Calculated properties

tetragonal trivanadium heptaoxide (V$_{3}$O$_{7}$) (space group #139); r2SCAN+DMFT at 600 K (remark: with mostly assumed scattering); paramagnetic-state electron thermal conductivity at 600 K from dynamical mean-field theory 2.7 W/(m·K); S²σ (paramagnetic, DMFT, T = 600 K) 1.2 μW/(cm K²)
tetragonal Mn$_{4}$Al$_{3}$Si$_{5}$ (space group #99), double counting: fixed, bands: r2scan, kelvin: 600; r2SCAN+DMFT at 600 K with a fixed double counting (remark: with mostly assumed scattering); paramagnetic-state electron thermal conductivity at 600 K from dynamical mean-field theory 2.2 W/(m·K)